Simulation summary

Q: What does r2SCAN meta-GGA give for IrCo2PdSi4 in Pmmm?
A: The volume per atom is 12 Å^3/atom.